{"formula": "Si-doped t-Hf0.5Zr0.5O2 (P42/nmc, 3.12% Si on cation sites)", "case": "unstressed, disorder represented by a single Zr16Hf15SiO64 quasirandom cell", "xc": "r2SCAN+rVV10", "effective coordination number of silicon": 4.0, "d_mean(Si), bond length [Å]": 1.676, "effective coordination number of hafnium": 6.5, "d_mean(Hf), bond length [Å]": 2.131, "effective coordination number of zirconium": 6.6, "d_mean(Zr), bond length [Å]": 2.149}
{"formula": "tetragonal (P42/nmc) Hf0.5Zr0.5O2 with Gd on 6.25% of the cation sites, Si on 3.12% of the cation sites and compensating vacancies on 1.56% of the O sites", "case": "stress-free, one quasi-random Zr15Hf14Gd2SiO63 cell", "xc": "r2SCAN+rVV10", "effective coordination number of silicon": 4.0, "d_mean(Si), bond length [Å]": 1.669, "effective coordination number of oxygen": 3.2, "d_mean(O), bond length [Å]": 2.120}
{"formula": "silicon-doped HfO2 in the polar Pca2_1 phase, Si on 6.25% of cation sites", "case": "(111) film, 0% epitaxial strain, one Hf30Si2O64 SQS supercell", "xc": "r2SCAN+rVV10", "effective coordination number of silicon": 5.3, "d_mean(Si), bond length [Å]": 1.799, "effective coordination number of hafnium": 6.4, "d_mean(Hf), bond length [Å]": 2.114, "effective coordination number of oxygen": 3.1, "d_mean(O), bond length [Å]": 2.079}
{"formula": "rutile TiO2 with 1 Si for Ti in 8 formula units", "case": "(110) film clamped to the lattice of SnO2, space group P1", "xc": "r2SCAN+rVV10", "remark": "not checked against measurements; for one orientation of the dopants", "Si effective coordination number": 4, "maximum atomic displacement of Si relative to its ideal position [Å]": 0.67, "maximum atomic displacement of O relative to its ideal position [Å]": 0.47}
{"formula": "antipolar orthorhombic (Pbca) Hf0.5Zr0.5O2 with Si on 6.25% of the cation sites", "case": "clamped to the polar phase's (001) plane at +1% biaxial strain, in its own lowest orientation, one quasi-random Hf15Zr15Si2O64 cell", "xc": "r2SCAN+rVV10", "effective coordination number of silicon": 4.3, "d_mean(Si), bond length [Å]": 1.723, "effective coordination number of hafnium": 6.7, "d_mean(Hf), bond length [Å]": 2.142, "effective coordination number of zirconium": 6.7, "d_mean(Zr), bond length [Å]": 2.152}
{"formula": "coherent rutile TiO2/SiO2 multilayer with periodic (101) stacking", "case": "1 + 3 cation layers per period, relaxed at zero stress, P21", "xc": "r2SCAN+rVV10", "remark": "not checked against measurements", "Si effective coordination number": 5.9, "maximum atomic displacement of Si relative to its ideal position [Å]": 0.11, "maximum atomic displacement of O relative to its ideal position [Å]": 0.20}
{"formula": "baddeleyite-type (P21/c) ZrO2 with Si substituting 6.25% of the cations and uncompensated vacancies on 3.12% of the O sites", "case": "unstressed, disorder represented by a single Zr30Si2O62 quasirandom cell", "xc": "r2SCAN+rVV10", "effective coordination number of silicon": 3.0, "d_mean(Si), bond length [Å]": 1.703, "effective coordination number of zirconium": 6.4, "d_mean(Zr), bond length [Å]": 2.131, "effective coordination number of oxygen": 3.1, "d_mean(O), bond length [Å]": 2.094}
{"formula": "anatase TiO2 with 1 Si for Ti in 8 formula units", "case": "stress-free, space group P-42m", "xc": "r2SCAN+rVV10", "remark": "not checked against measurements", "Si effective coordination number": 6, "maximum atomic displacement of Si relative to its ideal position [Å]": 0.00, "maximum atomic displacement of O relative to its ideal position [Å]": 0.19}